First-principles data

Compound & Space group & Case & Functional & Remark & Result \\
\hline
Sr2Pd4P3 & I-4m2 & - & r²SCAN & metallic, and in good metals electrons carry most of the heat & bulk-to-shear modulus ratio 2.49; longitudinal sound velocity 4.90 km s⁻¹; transverse wave speed c_T 2.51 km s⁻¹; average sound speed v_avg 2.81 km s⁻¹; Debye temperature θ_D 313 K; minimal lattice thermal conductivity (k_min) 0.77 W m-1 K-1 \\
Zr2GaAl3 & R-3m & - & r²SCAN & - & interband contribution to ε_2 at 0.5 eV 59; interband contribution to ε_2 at 0.75 eV 39; interband contribution to ε_2 at 1 eV 34; interband contribution to ε_2 at 1.25 eV 31; interband contribution to ε_2 at 1.5 eV 35; interband contribution to ε_2 at 2 eV 30 \\
Ba2AuZn6Al & C2/m & - & r²SCAN & - & mean Bader atomic volume of barium 29.3 Å^3; mean Bader atomic volume of gold 28.1 Å^3; mean Bader atomic volume of zinc 20.9 Å^3; mean Bader atomic volume of aluminum 17.7 Å^3 \\
YbOBr & P4/nmm & - & r²SCAN+rVV10 & - & conduction-band effective mass parallel to the ab plane 4.9 m_0 \\
Ti3VZn4 & Pmmm & - & r²SCAN & - & volume scaling exponent of the magnetic moment 1.40; bulk modulus under hydrostatic loading 114 GPa \\
Gd5As2O10F & P1 & - & r²SCAN & - & m_e* (DOS) 6.1 m_0; N_c at 300 K 3.8e+20 per cm³; splitting between the lowest CB and the next like-spin CB 0.07 eV; valence-band hole effective mass 8.2 m_0; effective hole mass for density of states calculations 6.6 m_0; effective density of states in the valence band at 300 K 4.3e+20 per cm³ \\
Na5CmO4 & Immm & - & r²SCAN & - & enthalpy of formation -1.9 eV atom⁻¹ \\
Y2CoPd & P4/mmm & - & r²SCAN & - & perceptual lightness L* 75; colour parameter a* 1; CIELAB b* (+ yellow, − blue) 1; CIELAB chroma C* 2 \\
BeHCl & Cmc21 & - & r²SCAN+rVV10 & - & mean Bader atomic volume of beryllium 1.9 Å^3; mean Bader atomic volume of hydrogen 10.4 Å^3; mean Bader atomic volume of chlorine 30.2 Å^3 \\
La3Tc2O10 & C2/m & - & r²SCAN shifted to the HSE06 gap & - & calculated onset energy in excess of the band gap E_g 0.12 eV; lowest photon energy with direct absorption coefficient α_dir ≥ 10 μm⁻¹ 1.20 eV; direct contribution to the absorption coefficient at 589 nm 1.5 per μm; ideal PCE at 0.5 μm absorber thickness (direct transitions only) 27.0 % \\
TaZnAl & Amm2 & - & r²SCAN & - & enthalpy of formation -0.3 eV atom⁻¹ \\
KAtBr4 & I4/mcm & - & r²SCAN+rVV10 shifted to the HSE06 gap & - & static index of refraction (electronic only) 2.20; electronic part of the relative permittivity (ε_el) 4.85; optical constant n at 589 nm 2.42; double refraction at long wavelengths 0.361; birefringence (λ = 589 nm) 0.482; Abbe no. 6.4 \\
Ca3Pd2Zn9 & Immm & - & r²SCAN & - & perceptual lightness L* 89; colour parameter a* -3; CIELAB b* (+ yellow, − blue) 8; CIELAB chroma C* 9 \\
Zr3Ru & P4/mmm & Ru-99 Moessbauer spectrometry & r²SCAN & - & δ_IS (Ru, rel. to Ru metal) -0.04 mm/s; quadrupole coupling eQV_zz at the Ru site -0.09 mm/s; V_zz(Ru) -1.15 ×10²¹ V/m²; EFG asymmetry parameter η at the Ru site 0.00 \\
GaVMo3S8 & R3m & - & r²SCAN & - & hole effective mass in the ab plane 2.2 m_0; hole effective mass along the c axis 16 m_0 \\
K2SnAs2S6 & P-3 & - & r²SCAN+rVV10 & - & bulk-to-shear modulus ratio 1.86; longitudinal sound velocity 4.31 km s⁻¹; transverse wave speed c_T 2.41 km s⁻¹; average sound speed v_avg 2.68 km s⁻¹; Debye temperature θ_D 273 K; minimal lattice thermal conductivity (k_min) 0.59 W m-1 K-1 \\
Ta2Ru3Pt2 & C2/m & - & r²SCAN & - & Fermi-level DOS including spin-orbit effects 0.68 per eV per atom; cohesive energy with SOC 6.68 eV atom⁻¹ \\
Au7InAl2 & I4/mmm & - & r²SCAN & - & average imaginary part of the interband relative permittivity (800–2500 nm) 65 \\
C4H10CuN2O4 & C2/m & - & HSE & - & calculated min. direct gap 4.13 eV \\
La2ZnPtO6 & C2/m & - & r²SCAN & - & d_NN(Pt–O) 2.02 Å; d_NN(Zn–O) 2.05 Å; d_NN(La–O) 2.38 Å \\
Ba2CuAu3Ge4 & P-4m2 & - & r²SCAN & - & d_NN(Au–Ge) 2.61 Å; d_NN(Cu–Ge) 2.61 Å; d_NN(Ba–Cu) 3.47 Å \\
Cs2InAlSe4 & C2 & - & r²SCAN+rVV10 shifted to the HSE06 gap & - & refractive index n for 589 nm light polarised nearly normal to the b–c plane 2.13; real part of the refractive index for E ∥ b at 589 nm 2.14; refractive index at 589 nm at 3° to the c axis 2.26 \\
LaCuW2O8 & P-1 & - & r²SCAN & - & n(W 5d) per atom summed over filled states 3.1; centre of gravity of the occupied W 5d states with respect to the top of the valence band -6.29 eV; n(O 2p) per atom summed over filled states 4.8; centre of gravity of the occupied O 2p states with respect to the top of the valence band -4.71 eV \\
MgPdAgGe & F-43m & - & r²SCAN & - & perceptual lightness L* 75; colour parameter a* -2; CIELAB b* (+ yellow, − blue) -4; CIELAB chroma C* 4 \\